{"formula": "AsS", "sg": "C2/m", "case": "neutral Va(S) center, cell size N_atoms = 36", "xc": "HSE06+D3(BJ)", "density of states within about 0.4 eV of the Fermi energy [states/eV per atom]": 0.122}
{"formula": "Pd-Au-Ni-Zn compound Pd15AuNi8Zn8", "sg": "F-43m", "xc": "PBEsol", "density of states within about 0.4 eV of the Fermi energy [states/eV per atom]": 1.254, "spin polarization near the Fermi level [%]": -37.09, "highest spin magnetic moment among all atomic sites [μB]": 0.408}
{"formula": "Cr4TiSe8", "sg": "P-3m1", "case": "As substituting for Se (4-fold site), 1 in 16", "xc": "r2SCAN", "density of states within about 0.4 eV of the Fermi energy [states/eV per atom]": 0.311, "spin polarization near the Fermi level [%]": 53.05, "total spin moment ms of the cell [μB]": 22.76, "highest spin magnetic moment among all atomic sites [μB]": 3.089}
{"formula": "Mn3Se4Te2", "sg": "P3m1", "xc": "r2SCAN+rVV10", "density of states within about 0.4 eV of the Fermi energy [states/eV per atom]": 0.343, "spin polarization near the Fermi level [%]": 70.17, "highest spin magnetic moment among all atomic sites [μB]": 3.570}
{"formula": "In3GaNAs3", "sg": "P1", "xc": "r2SCAN", "density of states within about 0.4 eV of the Fermi energy [states/eV per atom]": 0.083}
{"formula": "Ni3Cu3Al2", "sg": "R3m", "xc": "r2SCAN", "density of states within about 0.4 eV of the Fermi energy [states/eV per atom]": 0.518}
{"formula": "CaZnSn", "sg": "Pnma", "xc": "HSEsol", "density of states within about 0.4 eV of the Fermi energy [states/eV per atom]": 0.176}
{"formula": "Ti-Ta-Cr compound TiTaCr4", "sg": "F-43m", "case": "Mn(Ti) center, 1 of 4 replaced", "xc": "r2SCAN+rVV10", "density of states within about 0.4 eV of the Fermi energy [states/eV per atom]": 0.654, "spin polarization near the Fermi level [%]": 14.99, "total spin moment ms of the cell [μB]": 4.408, "highest spin magnetic moment among all atomic sites [μB]": 3.621}